Simulation summary

[RPBE//rev-vdW-DF2] the reaction SiCl3CH3* → CH3* + SiCl3* on Ru(0001) (remark: further bonds break past the saddle; the reactant is unbound in this method, so this means little): transition-state energy relative to the adsorbed reactant = 0.83 eV
[rev-vdW-DF2] detachment of the CCHCHCHCHCH ring from Mo(cyclo[CCHCHCHCHCH])(CO)₃* on Mo(110), with the ring and Mo(CO)₃ both remaining adsorbed (remark: this method missed its lab check): transition-state energy relative to the adsorbed reactant = 0.45 eV